Computed values

Calculations on Ni$_5$Mn$_7$F$_{24}$ (P312, #149) with r2SCAN+U yield an average volume per atom of 12.0 Å^3/atom.